Computed values

When Cu6NbVTe8 (P-42m) is calculated with r2SCAN+rVV10, the electrons per atom (filled shells, Cu 3d) is 9.8, the band centre from the valence band top (filled shells, Cu 3d) is -2.73 eV, the electrons per atom (filled shells, Nb 4d) is 4.4, the band centre from the valence band top (filled shells, Nb 4d) is -2.68 eV, the electrons per atom (filled shells, V 3d) is 4.0 and the band centre from the valence band top (filled shells, V 3d) is -1.89 eV.

When Y4C2TeSe (P-6m2) is calculated with r2SCAN meta-GGA, the sunlight absorbed by an opaque piece is 67 %, the daylight through a 10 nm film is 42 %, the width of hyperbolic range is 0.00 eV and the mean interband ε2 from 800 to 2500 nm is 4.4.